According to WC, a Mg substitutional on Ga (Mg_Ga) in AlGaInScS6 [R3, no. 146] (1 in 4) (remark: doubtful) has a net μ_spin per cell of 0.370 μB and a largest single-site spin moment (m_max) of 0.017 μB.

According to r2SCAN, the (1 1 0) facet of Ti4CN3 [P4/mmm, no. 123] (8.5 Å film) has a work function φ of 3.03 eV.

According to PBE, GaIn5Pt3 [I-4m2, no. 119] has an average DOS within approximately ±0.2 eV of the Fermi level of 0.423 states/eV per atom.

According to PET-OMAD-S (machine-learned potential), K4Na4Si3GeAs8 [C2] has a K0 of 23 GPa.